Simulation summary

## BaLa2NbN4 (Cmcm)
r2SCAN results
mean Bader charge on barium atoms: 1.32 e
mean Bader charge on lanthanum atoms: 1.73 e
mean Bader charge on niobium atoms: 2.07 e
mean Bader charge on nitrogen atoms: -1.71 e

## Sr2CaBiP (P4/mmm)
r2SCAN+rVV10 shifted to the HSE06 gap results
calculated blueshift of the absorption onset from the bandgap: 0.15 eV
direct absorption edge (α = 10 μm⁻¹): 1.38 eV
linear absorption coefficient (direct transitions, 589 nm): 27 per μm
ideal PCE at 0.5 μm absorber thickness (direct transitions only): 5.1 %

## C24H28B2N16O2Sr (P-1)
r2SCAN+rVV10 results
me* (9° from c*): 4.7 m_e
me* at 12° from the (010) plane normal: 9.5 m_e
electron effective mass along a direction 12° from [100]: 13 m_e

## Cd3Ge5Cl16 (Cm)
r2SCAN+rVV10 results
average volume per atom: 27.4 A^3/atom

## Ba2Ge3Si (Fmmm)
r2SCAN results
maximum ρλ over the transport axes: 54.2 ×10⁻¹⁶ Ω m²

## Ti2Pd5 (C2/c)
r2SCAN results
unscreened plasma frequency: 2.55 eV
vF,rms: 2.27 ×10⁵ m/s
product of electrical resistivity ρ and carrier mean free path λ: 19.1 ×10⁻¹⁶ Ω m²
ħω_p,min: 2.32 eV
maximum plasma frequency: 2.82 eV
electrical resistivity times electron mean free path (ρ·λ) for transport along the best axis: 15.9 ×10⁻¹⁶ Ω m²

## ScTaCr4 (F-43m)
r2SCAN results
modulus of elasticity in shear: 77.9 GPa
E-modulus: 208 GPa
Poisson ratio: 0.33
density ρ: 8.55 g cm⁻³
bulk modulus B: 209 GPa
A^U: 0.09

## Y3IrAl3GeSi (P-6)
r2SCAN results
free-carrier plasma energy without interband screening: 2.83 eV
minimum unscreened ħω_p over polarizations: 2.62 eV
lowest bulk plasmon energy: 15.56 eV
total solar absorptance of an opaque surface: 53 %
visible light transmission (VLT) through a 10 nm film: 22 %
width of the hyperbolic region: 0.00 eV

## TlSmS2 (R-3m)
HSE06 results
remark: 4f levels left out
calculated bandgap energy: 2.19 eV

## Pd2Pt5Bi (Pbam)
r2SCAN results
average volume per atom: 16.3 A^3/atom

## B11 ZrAg (P4/nmm)
r2SCAN results
average interband contribution to Im(ε) in the 800–2500 nm range: 18

## Sc2HfNi4Ge2Si2 (Immm)
r2SCAN results
real relative permittivity (n² − k²) at 633 nm: 5.7
imaginary part of the dielectric function at 633 nm: 18

## EuReO4 (Cmcm)
r2SCAN results
N(EF) including spin-orbit coupling: 0.83 per eV per atom

## Fe2CrBr8 (Cm)
r2SCAN+U+rVV10 results
number of 3d electrons per iron atom in filled states: 6.1
mean energy of the filled iron 3d states measured from the valence band edge: -4.88 eV
number of 3d electrons per chromium atom in filled states: 4.6
mean energy of the filled chromium 3d states measured from the valence band edge: -2.82 eV
number of 4p electrons per bromine atom in filled states: 5.4
mean energy of the filled bromine 4p states measured from the valence band edge: -2.36 eV

## K2BaPu3O12 (P-1)
r2SCAN+U results
total spin magnetization with SOC: 1.87 μB per formula unit

## SrB2S4 (P21/c)
r2SCAN shifted to the HSE06 gap results
n(0): 2.22
electronic part of the relative permittivity (εel): 4.92
index of refraction at 589 nm: 2.29
long-wavelength birefringence: 0.060
birefringence Δn at 589 nm: 0.069
Abbe number: 25

## TlIn(SeO4)2 (C2/m)
r2SCAN results
number of 6s electrons per thallium atom in filled states: 1.9
mean energy of the filled thallium 6s states measured from the valence band edge: -1.53 eV
number of 6p electrons per thallium atom in filled states: 0.4
mean energy of the filled thallium 6p states measured from the valence band edge: -2.48 eV
number of 5s electrons per indium atom in filled states: 0.5
mean energy of the filled indium 5s states measured from the valence band edge: -6.10 eV

## CmFeAsO (P4/nmm)
r2SCAN results
total magnetic moment: 0.00 μB per formula unit

## Rb2MgPu2Se6 (C2/m)
r2SCAN+rVV10 shifted to the HSE06 gap results
calculated blueshift of the absorption onset from the bandgap: 0.20 eV
direct absorption edge (α = 10 μm⁻¹): 1.62 eV
linear absorption coefficient (direct transitions, 589 nm): 8.7 per μm
ideal PCE at 0.5 μm absorber thickness (direct transitions only): 27.4 %

## CsMgSbTe3 (Cmc21)
r2SCAN+rVV10 shifted to the HSE06 gap results
n(0): 3.19
electronic part of the relative permittivity (εel): 10.2
index of refraction at 589 nm: 4.18
long-wavelength birefringence: 0.501
birefringence Δn at 589 nm: 0.971
direct absorption edge (α = 1 μm⁻¹): 1.17 eV

## Cu3(PF6)F6 (Im-3m)
r2SCAN results
maximum spin moment within an atomic sphere: 0.86 μ_B

## Y3Ni4Si4 (Immm)
r2SCAN results
interband contribution to ε2 at 0.5 eV: 85
interband contribution to ε2 at 0.75 eV: 54
interband contribution to ε2 at 1 eV: 24
interband contribution to ε2 at 1.25 eV: 18
interband contribution to ε2 at 1.5 eV: 12
interband contribution to ε2 at 2 eV: 12

## SiH2Br2 (Fdd2)
r2SCAN+rVV10 results
formation enthalpy: -0.46 eV/atom

## La4InBi (C2/c)
r2SCAN results
elastic modulus c11: 71.7 GPa
elastic modulus c12: 19.7 GPa
elastic modulus c13: 24.1 GPa
elastic modulus c22: 74.1 GPa
elastic modulus c23: 25.8 GPa
elastic modulus c33: 52.9 GPa